DFT results

| formula | case | functional | remark | average distance from Ga to its nearest neighbors [Å] | deviation of the gallium position from the ideal site [Å] | mean bond distance between the atom to be replaced and its first neighbours in the perfect host crystal [Å] |
|---|---|---|---|---|---|---|
| 3C-SiC (F-43m) with Ga on 3.7% of the Si sites (1.8×10²¹ cm⁻³) | periodic array of neutral dopants, at the undoped r2SCAN lattice, site symmetry -43m | r2SCAN meta-GGA | not checked against measurements | 1.991 | 0.00 | 1.887 |